Computed values

At the PET-OMat-S (machine-learned potential) level, rhombohedral Cu3NiAl4 (R3) shows an enthalpy of formation of -0.30 eV atom⁻¹.
According to PBEsol, LuNbO4 (P21) has an average Lu-site bond length (7 nearest neighbors) of 2.250 Å.
According to LAK, monoclinic ordered KSn0.5Ge0.5Cl3 (Pm) ((100) biaxial strain, ε∥ = +1.5%, ε⊥ = 0) (remark: doubtful) has a direction-averaged hole mass mh (harmonic mean) of 0.917 m_0.
At the r2SCAN level, trigonal ordered Sn0.375Ge0.375Si0.25 (P3m1) (-1% biaxial strain parallel to (11-20)) shows a near-Fermi-level density of states (DOS, window half-width ≈ 0.2 eV) of 0.040 states/eV per atom.
At the PBE level, W3AlC2 (P63/mmc) (on the lattice of Ta3AlC2) shows an average nearest-neighbor distance of 2.283 Å and a mean distance between the W site and its first-shell neighbors of 2.177 Å.
At the PET-OMAD-S (machine-learned potential) level, tetragonal SiMoN2 (P4/mmm) shows a lowest q = 0 optical phonon frequency ν_opt (minus sign if imaginary) of -432.3 cm-1.
At the MACE-MPA-0+D3(BJ) (machine-learned potential) level, a 2D sheet of Sn2CO2 shows a lowest q = 0 optical phonon frequency ν_opt (minus sign if imaginary) of 94.60 cm-1.
According to rigid-ion Morse (force field), GdScO3 (Pnma) (-3% uniaxial strain along [100]) has a strain energy per atom of 8.899 meV atom⁻¹ and a uniaxial stress (+ tensile, − compressive) of -7.430 GPa.